DFT results

Crystal  Theory  Remark  Binding energy of the free neutral atom to the sheet (positive if bound) [eV]
interstitial Co inside the layer in free-standing monolayer 2H-WS2  rev-vdW-DF2  the same atoms are lower as another defect; not checked against measurements  -0.16